First-principles data

compound & symmetry & system & method & result \\
\hline
Ge2Si5C & P3m1 & - & DFT-r2SCAN & N(E) within ~0.4 eV of EF 0.062 states/eV per atom \\
Fe9PtPdNi & Pm & V_{Fe} (q = 0) defect (next to 8 Fe, 2 Ni, 1 Pd and 1 Pt), 24-atom cell & DFT-r2SCAN & N(E) within ~0.4 eV of EF 0.812 states/eV per atom; spin polarization near EF -67.69 %; net spin magnetization integrated over the cell 51.57 μ_B; maximum spin magnetic moment on a single atom 2.942 μ_B \\
ZrNiSi2 & Cmcm & Cu_{Ni} defect, 1 in 8 & BLYP & N(E) within ~0.4 eV of EF 0.281 states/eV per atom \\
FeCoNi4S8 & I-4m2 & V_{S} (q = 0) defect (next to 1 Co and 3 Ni), 28-atom cell & DFT-HSE06 & N(E) within ~0.4 eV of EF 0.358 states/eV per atom \\
Mn3ZnC2 & P63/mmc & Ni_{Mn} defect (3-fold site), 1 in 24 & r2SCAN+rVV10 & N(E) within ~0.4 eV of EF 0.423 states/eV per atom; spin polarization near EF -26.72 %; net spin magnetization integrated over the cell 54.5 μ_B; maximum spin magnetic moment on a single atom 2.707 μ_B \\
SrNiCuZn & R3m & Pt_{Ni} defect, 1 in 8 & optB88-vdW & N(E) within ~0.4 eV of EF 0.478 states/eV per atom \\
Ag2CuInS4 & I-4 & - & DFT-PBEsol & N(E) within ~0.4 eV of EF 0.601 states/eV per atom \\
NbWMo2Se8 & Imm2 & Mo_{Se} (q = 0) defect (site 4 of 4), 24-atom cell & rVV10 & N(E) within ~0.4 eV of EF 0.201 states/eV per atom \\
hexagonal ZrO & P-62m & Sc substituting for Zr (6-fold site), 16.7% Sc & optB88-vdW & N(E) within ~0.4 eV of EF 0.305 states/eV per atom \\
Sn4Ge11Si & P3m1 & V_{Ge} (q = 0) defect (site 6 of 11), 48-atom cell & DFT-PBEsol & N(E) within ~0.4 eV of EF 0.183 states/eV per atom \\
Sr2PtZn3Ga4 & P-4m2 & V_{Sr} (q = 0) defect, 30-atom cell & DFT-HSE06 & N(E) within ~0.4 eV of EF 0.356 states/eV per atom \\
Cu3AlTe4 & P-43m & Co substituting for Al, 1 in 4 & DFT-PBEsol & N(E) within ~0.4 eV of EF 0.453 states/eV per atom \\
gamma-Ti3O5 & C2/c & P substituting for O (site 1 of 3), 1 in 20 & DFT-r2SCAN & N(E) within ~0.4 eV of EF 0.602 states/eV per atom \\
HfZrSe2Te2 & P3m1 & In_{Zr} defect (site 1 of 2), 1 in 6 & r2SCAN+D3(BJ) & N(E) within ~0.4 eV of EF 0.184 states/eV per atom \\
MoWCo4Ni2 & Cmmm & - & mBEEF & N(E) within ~0.4 eV of EF 1.005 states/eV per atom; energy of mixing ΔE_mix (reference states: WCo2Ni and MoCo2Ni, both in space group I4/mmm) -0.305 meV per atom \\
HfRhNi2 & P4/mmm & C_{i} (q = 0) defect, 32-atom cell & DFT-PBEsol & N(E) within ~0.4 eV of EF 0.582 states/eV per atom; net spin magnetization integrated over the cell 0.000 μ_B; maximum spin magnetic moment on a single atom 0.000 μ_B \\